Computed values

Formula; Case; Functional; Average distance between the defect Be atom and 3 neighboring N atoms [angstrom]
wurtzite GaN; Fe_Ga–Be_i pair, charge state +2, Cs symmetry; PBEsol at r²SCAN's lattice; 1.683